Simulation summary

La4BiAsSb2 (P2/m, #10) by DFT (r2SCAN) => DOS near EF (about ±0.2 eV) 0.069 states/eV per atom
Nb3Au (P4/mmm, #123) by OFR2 => DOS near EF (about ±0.2 eV) 0.957 states/eV per atom, ⟨vF⟩ 3.610 10⁵ m/s
Hf2CuRh (P4/mmm, #123) by DFT (LDA) => DOS near EF (about ±0.2 eV) 0.984 states/eV per atom, ⟨vF⟩ 3.476 10⁵ m/s
TiCu3 (Pmmn), -3% uniaxial strain along [010], other dimensions held by DFT (r2SCAN) => DOS near EF (about ±0.2 eV) 0.613 states/eV per atom, E(ε) − E(0) 8.687 meV atom⁻¹, σ_uniaxial (tensile > 0) -7.730 GPa